* interstitial H near the Si0.75Ge0.25/Si(001) heterointerface, Si0.75Ge0.25 coherent with the Si substrate, 8.3 Å into the Si0.75Ge0.25 from interface 1, bonded to 2 Si at charge +1, bonded to 1 Si at charge -1: HSE (remark: one site in one model) total spin magnetic moment (q = 0) 1 μB, distance from the H atom to its nearest bonded neighbor, Si, in the 0 charge state 1.625 Å, IAO-based partial atomic charge on H at total charge 0 -0.11 e, maximum Hirshfeld spin moment on a single atom (Si), charge state 0 0.18 μB
* substitutional P on the Si site with added H near the SiO2/Si(001) interface, 3.7 Å into the Si from interface 1: HSE (remark: one site in one model) total spin magnetic moment (q = +2) 0.00 μB
* an N vacancy near the interface of Si3N4 on Si(111), 2.2 Å into the amorphous Si3N4 from interface 2, at a site bonded to 3 Si: HSE (remark: one site in one model) total spin magnetic moment (q = 0) 1 μB, smallest Si-Si interatomic distance across the vacant site (charge state 0) 2.55 Å, maximum Hirshfeld spin moment on a single atom (Si), charge state 0 0.25 μB
* O vacancy in the near-interface region of amorphous Al2O3 on (001)-oriented bixbyite In2O3, 2.4 Å into the bixbyite In2O3 from interface 1, at a site bonded to 4 In: HSE (remark: one site in one model) total spin magnetic moment (q = 0) 0.00 μB, smallest In-In interatomic distance across the vacant site (charge state 0) 3.19 Å